intermetallic La$_3$Ni$_4$Ga$_2$ (space group No. 12); PBEsol; average distance d$_{avg}$ from Ga to the 5 nearest atoms: 2.465 Å